Computed values

3R-WS2 (R3m) / the single-layer tool (HSE06, on r2SCAN+D4's structure) / HSE06 band gap of the free-standing monolayer: 2.31 eV